When gaseous Rh(OH) (name: hydroxorhodium) is calculated with ωB97M-V//ωB97X-D3(BJ), the multiplicity of the electronic ground state is 3.